Crystal & Space group & Functional & DOS within ~0.4 eV of E$_{F}$ [states/eV per atom] \\
\hline
GeSe2 & Pbcn & LDA & 0.170 \\